Calculated properties

The (100) facet of tetragonal In5N2P2Sb in I-4m2 (3.9-Å-thick slab) was studied in LDA (remark: doubtful: it includes the strain energy of another functional's geometry), where its surface energy equals 0.56 J/m2. monoclinic Mo5Ti3 in C2/m was studied in SevenNet-l3i5 (machine-learned potential), where its shear modulus (Hill average) equals 34.32 GPa, its Young's modulus (Hill average) equals 97.34 GPa, its Poisson's ratio (Hill average) equals 0.418, its longitudinal speed of sound in a polycrystal equals 5.472 km/s, its transverse speed of sound in a polycrystal equals 2.054 km/s and its elastic Debye temperature equals 275.9 K. A Rb atom occupying a Sr lattice site (10-fold site) in tetragonal TiSr3O5 in I4/mcm (sublattice concentration 1/12) was studied in DD-r²SCANH (remark: doubtful: the cells may be in different spin or electronic states, so their differences needn't come from the stated change), where its calculated widest gap near the Fermi level equals 3.845 eV. An O atom occupying a N lattice site (next to 2 Hf, 2 Ti and 2 Zr) in orthorhombic TiZr2HfN2 in Amm2 (sublattice concentration 1/8) was studied in r2SCAN, where its density of states within about 0.4 eV of the Fermi level equals 0.465 states/eV per atom. Within PBEsol, orthorhombic PdRa2O3 in Immm is found to have a lowest optical phonon at the zone centre (negative if imaginary) of -49.83 cm⁻¹. orthorhombic AuIr2Lu2YMg3 in Amm2 was studied in optB88-vdW (remark: doubtful: it includes the strain energy of another functional's geometry), where its energy of mixing from Mg3Y3Ir2Au and Mg3Lu3Ir2Au in the P-62m structure equals 0.232 meV/atom. orthorhombic Pt2LaGe in Pnma was studied in PBEsol, where its formation energy equals -0.99 eV/atom. A Ti atom occupying a vanadium lattice site in triclinic V2NiS4 in P-1 (sublattice concentration 1/10) was studied in PBEsol, where its density of states within about 0.4 eV of the Fermi level equals 0.692 states/eV per atom. The (11-20) facet of trigonal Zn2LaSrSi2 in P-3m1 (6.3-Å-thick slab) was studied in PBEsol, where its calculated band gap equals 0.00 eV. Within DD-RSH-CAM, tetragonal AlGa3Sb4 in P-4m2 is found to have a calculated widest gap near the Fermi level of 0.936 eV and a calculated gap between filled and empty levels of 0.936 eV. Within r²SCAN+SOC, Y3Zn4Al7 in C2/m is found to have a density of states within about 0.4 eV of the Fermi level of 0.342 states/eV per atom. A neutral In monovacancy (10-fold site) in tetragonal BiSn4In10 in I4/m (30 atoms/cell) was studied in PBEsol (remark: doubtful), where its density of states within about 0.4 eV of the Fermi level equals 0.398 states/eV per atom. The (11-20) facet of trigonal TlMgCsCl6 in P312 (6.6-Å-thick slab) was studied in HSE06, where its calculated band gap equals 3.32 eV. Within r2SCAN, tetragonal AgAu9Mn2 in P4/mmm (remark: not the ground state) is found to have a density of states within about 0.4 eV of the Fermi level of 0.343 states/eV per atom, a spin polarisation near the Fermi level of -21.98 % and a largest spin moment on one atom of 4.494 μB. tetragonal GaCu4Y5 in P4/mmm was studied in HSE12s, where its density of states within about 0.2 eV of the Fermi level equals 0.522 states/eV per atom. Within PBEsol, a Ga atom occupying a Sn lattice site (site 3 of 6) in monoclinic Sn6Ge3Si5 in Cm (sublattice concentration 1/18) is found to have a substitution energy of -0.32 eV. Within MACE-MPA-0 (machine-learned potential), the (001) facet of orthorhombic MoZrSi in Pnma (16.3-Å-thick slab) is found to have a surface energy of 2.50 J/m2. Pt2CuGa in Fmmm was studied in PBEsol, where its density of states within about 0.4 eV of the Fermi level equals 0.258 states/eV per atom. Hf substituting for W (5-fold site) in La2W2O9 in P-1 (1 in 4) was studied in HSE06, where its lattice constant a equals 7.085 Å, its lattice constant b equals 7.492 Å, its lattice constant c equals 7.342 Å, its mean distance from the doped site to its 5 nearest neighbours equals 2.019 Å and its change in volume per atom equals 2.039 %. A neutral V vacancy (site 2 of 4) in V6WMo in Amm2 (32-atom cell, from the pure elements) was studied in HSE06 (remark: doubtful: it includes the strain energy of another functional's geometry), where its formation energy equals 3.46 eV. tetragonal SnFe2Ba3O9 in P4/mmm was studied in r²SCAN-L, where its density of states within about 0.4 eV of the Fermi level equals 0.171 states/eV per atom, its spin polarisation near the Fermi level equals 7.80 % and its largest spin moment on one atom equals 3.189 μB. Hg3Zn5S6Se2 in P3m1 was studied in r²SCAN+rVV10, where its calculated gap between filled and empty levels equals 0.177 eV. A neutral In-on-Ru antisite in RuIn2 in P4/mmm (24-atom cell) was studied in SCAN+rVV10, where its density of states within about 0.4 eV of the Fermi level equals 0.381 states/eV per atom. Within SOGGA11, MnFePd3Ni3 in Pmmm is found to have a calculated band gap of 0.00 eV. The (100) facet of tetragonal BiHfMg in P4/nmm (6.5-Å-thick slab) was studied in PET-OMat-S (machine-learned potential), where its surface energy equals 0.99 J/m2. The (010) facet of monoclinic TiZr2HfN4 in C2/m (7.9-Å-thick slab) was studied in PBEsol, where its surface energy equals 2.92 J/m2. A neutral Pd-on-Hf antisite in HfPdNiAl in P63mc (32-atom cell) was studied in r2SCAN, where its mean outward shift of the defect site's first shell of neighbours equals -0.027 Å and its largest shift of a host atom equals 0.133 Å. hexagonal Ni6YGe6 in P6/mmm was studied in PET-OMat-S (machine-learned potential), where its volume equals 14.0 Å³/atom. The (010) surface of KCNS in Pbcm (13.1 Å film) was studied in LDA (remark: doubtful: it includes the strain energy of another functional's geometry), where its surface energy equals 0.26 J/m2. Within r²SCAN+D3(BJ), a two-dimensional (2D) nanosheet of monoclinic Pb2MgI6 in C2/m (1-layer) is found to have a formation energy of -1.08 eV/atom. The (100) facet of monoclinic Au4Pd2Ti in C2/m (13.5-Å-thick slab) was studied in PET-OMAD-S (machine-learned potential), where its surface energy equals 1.55 J/m2. Within PBEsol, a Ge atom occupying a P lattice site (site 2 of 4) in monoclinic Al7InP4As4 in Pm (sublattice concentration 1/16) is found to have a calculated widest gap near the Fermi level of 1.393 eV and a calculated gap between filled and empty levels of 0.000 eV.